DFT results

Q: What does r2SCAN give for La_Ta substitutional defect in amorphous Ni$_{50}$Ta$_{50}$ (averaged over sites) (remark: a learned potential made the glass)?
A: The net Bader charge of La is 0.61 e, the atoms-in-molecules (AIM) volume of La is 18.6 Å3, the local moment on the La atom is 0 Bohr magnetons and the d$_{min}$(La–X), X = any neighbouring atom is 2.58 angstrom.